[r2SCAN] Ag2CuSn in Pmmm: E_form = 0.11 eV atom⁻¹
[PBE0-1/3] Sb2SO6 in C2/c, -1.5% equibiaxial strain in (010): calculated bandgap energy = 5.66 eV
[WC] Rb2AuH5 in I4mm: E_form = -0.26 eV atom⁻¹
[G0W0+BSE] NaLiSrSiO4 in I-4, (001) biaxial strain, ε_∥ = -3%, ε_⊥ = 0: binding energy E_b of the lowest-energy direct exciton = 0.759 eV, energy of the lowest optically active exciton = 7.072 eV, real part of the complex refractive index at 589 nm with excitonic effects = 1.752
[r2SCAN] Nb5Al3 in Cmmm: min. optical phonon freq. at Γ (imag. as negative) = 146.2 cm^-1
[r2SCAN] InAlPSb in R3m, +1.2% strain applied along the [1-100] axis: atomic volume = 27.6 Å^3/atom
[PET-MAD-S 1.6 (machine-learned potential)] Cd2Mg2STeSe2 in Amm2: E_form = -1.05 eV atom⁻¹
[PBEsol] Ga2BSb3 in P3m1: elastic stiffness constant C33 = 139.4 GPa, elastic stiffness constant C44 = 34.34 GPa, Poisson's ratio (Voigt–Reuss–Hill average) = 0.248, H_V (empirical estimate) = 5.687 GPa, longitudinal wave velocity of the polycrystalline aggregate = 4.428 km/s, transverse acoustic velocity v_T in polycrystalline form = 2.563 km/s
[PET-OMat-S (machine-learned potential)] Hf2InGa in P4/mmm: E_form = -0.29 eV atom⁻¹
[PBEsol] Mg2Zn3S3Te2 in R3m, uniaxial [1-100] strain of +2%, laterally clamped: energy difference ΔE with respect to the unstrained lattice = 2.660 meV/atom, applied uniaxial stress (σ > 0 for tension) = 1.753 GPa
[PET-OMat-S (machine-learned potential)] Zr2Si in I4/mcm, +0.8% equibiaxial strain in (001): min. optical phonon freq. at Γ (imag. as negative) = 138.8 cm^-1
[WC] SrPtZn in P-6m2: density of states within about 0.2 eV of the Fermi energy = 0.381 states/eV per atom
[HSE06] B6P in R-3m: calculated bandgap energy = 3.22 eV; vs measured: band gap 3.3 eV (boron carbide type, 300 K, indirect, E perpendicular to c, optical absorption)
[PBEsol] CaFe2Al3 in P4/mmm, +2.25% [110]/[001] shear strain (remark: doubtful: it relaxed to a cell whose proportions differ from the given one's by over 8%; without LO-TO splitting): highest-frequency Γ mode without LO–TO splitting = 341 cm^-1
[PBEsol] NaCl-type MgSe, +3% equibiaxial strain in (110): min. optical phonon freq. at Γ (imag. as negative) = 132.6 cm^-1, average high-frequency dielectric constant = 6.781, long-wavelength refractive index n_∞ averaged over polarisation directions = 2.604; vs measured: unstrained MgSe (rock salt, Fm-3m): refractive index 2.44 (at 589 nm); unstrained MgSe (rock-salt, Fm-3m): electronic permittivity 5.95
[rVV10] InF in I4/mmm: atomic volume = 23.6 Å^3/atom